Hf₂In₃C (hafnium indium carbide) (P3̄m1, No. 164) was studied in r2SCAN+rVV10, from the Fermi surface, where its average plasma frequency ωp equals 5.59 eV.

BO₃Sb (P2₁/c, No. 14) was studied in DFT-r2SCAN, where its formation energy from the elements equals -1.9 eV per atom.

Within a fit to the RPA's screening (on r2SCAN's bands), Ag3TeSe3Cl (R3m) is found to have a screening wavenumber of 1.20 Å⁻¹.

Within r2SCAN+rVV10, CaPbPoTe (P4/mmm, No. 123) (remark: without LO-TO splitting) is found to have a highest optical phonon frequency at Γ of 160 1/cm.

Within DFT-r2SCAN, GeSiW (P4/nmm, No. 129) (species: Si) is found to have a driving force (−ΔE) for reaction with solid Si of 0.47 eV per Si atom and a weight gain in the first step of silicon uptake of 3.3 %.

Within DFT-r2SCAN, PtGeSe (P213) (remark: without LO-TO splitting) is found to have a highest optical phonon frequency at Γ of 248 1/cm.

lead tungstate (P2/c, No. 13) was studied in DFT-HSE06, where its formation energy from the elements equals -1.9 eV per atom. Measurements on PbWO4 (tetragonal, I41/a) find a formation enthalpy of -1121.3 kJ/mol (298 K).

Within r2SCAN+rVV10, from the Fermi surface, PdTa2Se5 (Cmcm) is found to have an average plasma frequency ωp of 0.79 eV.